- MgO$_6$SnTe [P$\bar{3}$1c]: HSE06 hybrid DFT computed minimum direct energy gap 3.14 eV, computed fundamental gap including spin–orbit effects 3.12 eV, computed lowest direct bandgap including spin-orbit interaction 3.15 eV
- K$_2$OS$_2$Ti [C2/c]: HSE06 hybrid DFT computed minimum direct energy gap 2.60 eV, computed fundamental gap including spin–orbit effects 2.56 eV
- C$_8$H$_{18}$N$_{10}$S$_2$ [P$\bar{1}$]: HSE06 hybrid DFT computed minimum direct energy gap 3.33 eV, computed fundamental gap including spin–orbit effects 3.33 eV
- CdFeO$_8$S$_2$ [C2/m]: HSE06 hybrid DFT computed minimum direct energy gap 3.76 eV
- Nd3FeO6 [Cmc2_1, No. 36]: HSE06 hybrid DFT (remark: 4f levels left out) computed minimum direct energy gap 4.65 eV
- Br$_6$Fr$_2$InK [Fm$\bar{3}$m]: HSE06 hybrid DFT computed minimum direct energy gap 3.74 eV, computed fundamental gap including spin–orbit effects 3.63 eV, computed lowest direct bandgap including spin-orbit interaction 3.63 eV
- K$_4$Se$_2$SnTe$_2$ [Pnma]: HSE06 hybrid DFT computed minimum direct energy gap 2.42 eV, computed fundamental gap including spin–orbit effects 2.29 eV, computed lowest direct bandgap including spin-orbit interaction 2.29 eV
- MgSr$_2$Te$_3$ [Pnma]: HSE06 hybrid DFT computed minimum direct energy gap 2.43 eV, computed fundamental gap including spin–orbit effects 2.20 eV, computed lowest direct bandgap including spin-orbit interaction 2.20 eV
- FeGeMo [F$\bar{4}$3m]: HSE06 hybrid DFT computed minimum direct energy gap 1.31 eV, computed fundamental gap including spin–orbit effects 0.53 eV, computed lowest direct bandgap including spin-orbit interaction 1.24 eV
- F$_2$MnO$_4$PRa [P2$_1$/c]: r2SCAN+U computed minimum direct energy gap 1.72 eV, computed fundamental gap including spin–orbit effects 1.71 eV
- F$_3$LiNa$_2$ [Immm]: HSE06 hybrid DFT computed minimum direct energy gap 9.13 eV, computed fundamental gap including spin–orbit effects 9.12 eV
- NiAu$_2$(NH$_3$)$_2$(CN)$_4$ [C2/c]: HSE06 hybrid DFT computed minimum direct energy gap 2.20 eV, computed fundamental gap including spin–orbit effects 2.06 eV
- Al$_2$O$_9$P$_2$Rb$_2$ [P$\bar{1}$]: r2SCAN meta-GGA computed minimum direct energy gap 5.82 eV
- SrBON [P21/c]: HSE06 hybrid DFT computed minimum direct energy gap 4.81 eV, computed fundamental gap including spin–orbit effects 4.77 eV
- Br$_6$KNiPd [C2]: HSE06 hybrid DFT computed minimum direct energy gap 1.43 eV
- Tl2Mn2O7 [Fd-3m]: HSE06 hybrid DFT computed minimum direct energy gap 1.82 eV, computed fundamental gap including spin–orbit effects 1.18 eV [experiment: optical gap 1.6 eV (pyrochlore, 295 K, onset of optical conductivity, with absorption tail below, reflectance)]